First-principles data

amorphous Ga-Zn oxide (Ga:Zn = 1:5), Zn atom (bonded to 4 O at 1.87 to 2.38 Å), defect-free, quenched sample 7 by r²SCAN with semicore states (remark: such values missed their lab check; a learned potential made the glass) => nuclear quadrupole coupling constant C_Q of ⁶⁷Zn 43.1 MHz
a-In–Ga–Zn–O with cation ratio In:Ga:Zn = 1:1:2, Zn atom (neighbours O at 1.87, 1.87 and 1.92 Å; nearest metal Zn at 2.83 Å; 2.45 Å from the defect) at an O vacancy (charge +2; the missing O was bonded to 2 In, 1 Ga and 1 Zn; nearest metals In at 2.3 Å, Zn at 2.5 Å, Ga at 2.8 Å, In at 2.8 Å and Ga at 3.0 Å) by r2SCAN meta-GGA (remark: such values missed their lab check; a learned potential made the glass) => nuclear quadrupole coupling constant C_Q of ⁶⁷Zn 59.4 MHz, asymmetry parameter η of the electric field gradient tensor 0.10
low-density amorphous InGaZnO4 (5.24 g/cm³), Zn atom (bonded to 4 O; 3.18 Å from the defect) at interstitial H (charge +1; as a hydroxyl; nearest metals Zn at 2.4 Å, Zn at 2.4 Å, Zn at 2.7 Å, In at 2.8 Å and Ga at 2.9 Å) by r2SCAN meta-GGA (remark: such values missed their lab check; a learned potential made the glass; includes a lasting rearrangement of the glass) => nuclear quadrupole coupling constant C_Q of ⁶⁷Zn -10.5 MHz, asymmetry parameter η of the electric field gradient tensor 0.33
a-In-Zn-O (cation ratio In:Zn = 1:5), Zn atom (bonded to 4 O; to 5 O without the defect; 3.75 Å from the defect) at an O vacancy with one H 4.0 Å away (charge -1; as H on metal; the missing O was bonded to 4 Zn; the metals nearest to the vacant site are In at 1.9 Å, Zn at 2.0 Å, Zn at 2.0 Å, Zn at 2.0 Å and In at 3.2 Å) by HSE06 on r²SCAN geometries (remark: such values missed their lab check; a learned potential made the glass; it may ionize in a larger cell; metals trap two of the electrons, and in HSE06 such forms are almost never as stable as charge +1) => nuclear quadrupole coupling constant C_Q of ⁶⁷Zn 20.5 MHz
a-In-Zn-O (cation ratio In:Zn = 1:1), Zn atom (bonded to 4 O; 3.94 Å from the defect) at an O vacancy holding one H (charge +1; as H on metal; the missing O was bonded to 1 In and 3 Zn; nearest metals In at 1.8 Å, Zn at 2.1 Å, Zn at 2.3 Å, Zn at 3.1 Å and Zn at 3.3 Å) by r2SCAN meta-GGA (remark: such values missed their lab check; a learned potential made the glass; includes a lasting rearrangement of the glass; the sign means little, as η is near 1) => nuclear quadrupole coupling constant C_Q of ⁶⁷Zn 17.0 MHz, asymmetry parameter η of the electric field gradient tensor 0.91
amorphous In-Ga-Zn oxide (In:Ga:Zn = 2:1:3), Zn atom (bonded to 4 O; 3.23 Å from the defect) at an O vacancy (charge +2; the missing O was bonded to 2 Ga and 2 Zn; nearest metals Ga at 2.1 Å, Zn at 2.2 Å, Zn at 2.4 Å, Ga at 2.4 Å and Zn at 3.2 Å) by HSE06 on r²SCAN geometries (remark: such values missed their lab check; a learned potential made the glass) => nuclear quadrupole coupling constant C_Q of ⁶⁷Zn 25.2 MHz
a-Ga-Zn-O (cation ratio Ga:Zn = 1:2), Zn atom (bonded to 4 O; 3.99 Å from the defect) at interstitial H (charge -1; as H on metal; nearest metals Zn at 1.6 Å, Zn at 1.8 Å, Ga at 3.2 Å, Ga at 3.4 Å and Zn at 3.5 Å) by HSE06 on r²SCAN geometries (remark: such values missed their lab check; a learned potential made the glass; usually not the lowest form at this charge; includes a lasting rearrangement of the glass) => nuclear quadrupole coupling constant C_Q of ⁶⁷Zn 27.8 MHz
amorphous In-Zn oxide (In:Zn = 2:1), Zn atom (bonded to 5 O at 1.98 to 2.12 Å), defect-free, quenched sample 5 by r²SCAN with semicore states (remark: such values missed their lab check; a learned potential made the glass) => nuclear quadrupole coupling constant C_Q of ⁶⁷Zn 8.4 MHz
a-In-Zn-O (cation ratio In:Zn = 1:3), Zn atom (bonded to 4 O; 3.53 Å from the defect) at an O vacancy (charge 0; the missing O was bonded to 1 In and 3 Zn; nearest metals Zn at 1.8 Å, Zn at 1.9 Å, In at 2.2 Å, Zn at 2.8 Å and Zn at 3.4 Å) by HSE06 on r²SCAN geometries (remark: such values missed their lab check; a learned potential made the glass) => nuclear quadrupole coupling constant C_Q of ⁶⁷Zn 16.9 MHz
a-Ga-Zn-O (cation ratio Ga:Zn = 2:1), Zn atom (bonded to 4 O; 3.70 Å from the defect) at an O vacancy (charge 0; the missing O was bonded to 3 Ga; nearest metals Ga at 1.4 Å, Ga at 2.2 Å, Ga at 2.8 Å, Zn at 3.3 Å and Ga at 3.3 Å) by r2SCAN meta-GGA (remark: such values missed their lab check; a learned potential made the glass) => nuclear quadrupole coupling constant C_Q of ⁶⁷Zn -16.6 MHz, asymmetry parameter η of the electric field gradient tensor 0.71
a-In-Zn-O (cation ratio In:Zn = 1:2), Zn atom (bonded to 5 O; 3.71 Å from the defect) at interstitial H (charge -1; as H on metal; nearest metals Zn at 1.6 Å, In at 1.8 Å, Zn at 2.3 Å, Zn at 3.3 Å and In at 3.4 Å) by HSE06 on r²SCAN geometries (remark: such values missed their lab check; a learned potential made the glass; usually not the lowest form at this charge; the sign means little, as η is near 1) => nuclear quadrupole coupling constant C_Q of ⁶⁷Zn -25.8 MHz
a-Ga-Zn-O (cation ratio Ga:Zn = 1:1), Zn atom (bonded to 4 O; 3.36 Å from the defect) at an O vacancy (charge +2; the missing O was bonded to 3 Ga; nearest metals Ga at 1.8 Å, Ga at 1.8 Å, Ga at 2.3 Å, Zn at 3.3 Å and Zn at 3.4 Å) by LAK on r²SCAN geometries (remark: such values missed their lab check; a learned potential made the glass; includes a lasting rearrangement of the glass) => nuclear quadrupole coupling constant C_Q of ⁶⁷Zn 21.6 MHz
amorphous In-Ga-Zn oxide (In:Ga:Zn = 5:1:3), Zn atom (bonded to 4 O; 2.78 Å from the defect) at an O vacancy (charge +2; the missing O was bonded to 2 In and 2 Zn; nearest metals In at 2.1 Å, Zn at 2.4 Å, In at 2.6 Å, Zn at 2.8 Å and Zn at 2.8 Å) by HSE06 on r²SCAN geometries (remark: such values missed their lab check; a learned potential made the glass; includes a lasting rearrangement of the glass) => nuclear quadrupole coupling constant C_Q of ⁶⁷Zn 28.8 MHz
a-In–Ga–Zn–O with cation ratio In:Ga:Zn = 1:2:1, Zn atom (bonded to 4 O at 1.88 to 2.06 Å), defect-free, quenched sample 5 by LAK on r²SCAN geometries (remark: such values missed their lab check; a learned potential made the glass) => nuclear quadrupole coupling constant C_Q of ⁶⁷Zn 30.8 MHz
a-In–Ga–Zn–O with cation ratio In:Ga:Zn = 10:1:1, Zn atom (bonded to 4 O at 1.90 to 2.01 Å), defect-free, quenched sample 6 by LAK on r²SCAN geometries (remark: such values missed their lab check; a learned potential made the glass) => nuclear quadrupole coupling constant C_Q of ⁶⁷Zn -16.8 MHz
a-In–Ga–Zn–O with cation ratio In:Ga:Zn = 1:1:4, Zn atom (bonded to 4 O at 1.88 to 2.00 Å), defect-free, quenched sample 6 by LAK on r²SCAN geometries (remark: such values missed their lab check; a learned potential made the glass) => nuclear quadrupole coupling constant C_Q of ⁶⁷Zn -17.5 MHz